[HSE06@PBE] rhombohedral MoSeTe [R3m], (0001) biaxial strain, ε = -2.4%: computed band gap Eg = 1.05 eV
[HSE06@PBE] SnTe (tin(II) telluride), two-dimensional crystal, uniaxially strained in-plane by +1.5%, normal to a shortest lattice vector (remark: doubtful: the k-points may have missed a band edge, or a crossing of bands): computed minimum direct band gap = 0.929 eV
[RPBE] cubic LAO: computed band gap Eg = 3.55 eV [expt.: LaAlO3 (perovskite, R-3c): band gap = 5.6 eV]
[PBE] tetragonal ErAgOS [I4̄m2]: total magnetic moment per atom = 0.72 Bohr magnetons per atom
[EAM (force field)] rhombohedral PtAgCu₂ [R3̄m]: Hill-averaged shear modulus GH = 42.15 GPa, Hill-averaged Young's modulus = 114.7 GPa, elastic modulus C11 = 220.5 GPa, elastic modulus C12 = 116.0 GPa, elastic modulus C13 = 87.34 GPa, elastic modulus C33 = 217.5 GPa
[r2SCAN+D3(BJ)] trigonal W₂SSeTe₂ [P3m1] (remark: without LO-TO splitting): highest-frequency Γ mode without LO–TO splitting = 395 cm⁻¹
[HSE06] orthorhombic HgCdSeTe [Pmm2], -4.5% biaxial strain in (010), no Poisson relaxation: computed minimum direct band gap = 0.638 eV
[PBE] MnPtTe2 [Pmma], -1% uniaxial strain along [100]: average DOS within approximately ±0.2 eV of the Fermi level = 0.722 states/eV per atom, spin polarisation in the vicinity of the Fermi level = -14.98 %, highest spin magnetic moment among all atomic sites = 2.957 Bohr magnetons